1. methyl-functionalized amorphous SiO2 (model of SiOCH) with 2.8 Si-CH3/nm² and 1.4 OH/nm², reaction [C2H3O2]* + CoCp2 → C5H5* + [C2H3O2]Co(C5H5) (CoCp2 = bis(cyclopentadienyl)cobalt) at a full inhibitor layer of acetic acid (bound by AcOH + OH* → C2H3O2* + H2O; 0.7 per nm²), 1.45 nm² cell, gas at 10 Pa: transition-state theory on rev-vdW-DF2//r²SCAN+rVV10 (remark: not checked against measurements; a higher saddle may lie on the way; from a constrained structure, not a true saddle; its electronic state is in doubt; one patch of a glass that a learned potential made; the slab may have a lower form; with estimated vibrations) log10 of the rate constant of the reaction from the adsorbed state in s⁻¹ (250 °C) -15.9